Simulation summary

Q: What does LDA give for Tl$_{2}$KRbBr$_{2}$Cl$_{2}$ (P2/m, monoclinic)?
A: The bulk modulus is 23 GPa.

Task: estimate the PET-MAD-S 1.6 (machine-learned potential) result for LaTeF (P6$_{3}$/mmc, hexagonal).
Answer: bulk modulus 69 GPa

Q: What does MACE-MPA-0 (machine-learned potential) give for Al$_{3}$NiTa$_{2}$ (R-3m, rhombohedral)?
A: The bulk modulus is 188 GPa.

Task: estimate the PET-OMat-S (machine-learned potential) result for Ga$_{2}$Ni$_{3}$W (P4/mmm, tetragonal).
Answer: bulk modulus 178 GPa

Q: What does rVV10 give for InSiTe$_{3}$ (R-3, rhombohedral)?
A: The bulk modulus is 28 GPa.

Task: estimate the PET-MAD-S 1.6 (machine-learned potential) result for Ca$_{2}$N$_{2}$F (C2/c, monoclinic).
Answer: bulk modulus 67 GPa

Task: estimate the PBEsol result for Ca2SbI (R-3m).
Answer: bulk modulus 28 GPa

Task: estimate the SevenNet-l3i5 (machine-learned potential) result for CsTlIn₂I₄ (cesium thallium indium iodide) (#10).
Answer: bulk modulus 11 GPa